Crystal  System  Theory  Remark  N 1s chemical shift relative to the same atom in the absence of the defect [eV]
monoclinic ZrO<sub>2</sub>(010) slab contacted on both sides by TiN(001)  N atom (bonded to 5 Ti at 2.03 to 2.20 Å; 2.9 Å from the defect's centre; in the electrode's outer plane) at O on N's site (in the electrode's outer plane) in a stack  r2SCAN ΔSCF  atoms' shifts narrowly missed their lab check; one small model of the interface; the stack has a lower, rebuilt form; the stack's own moments are left out  -0.07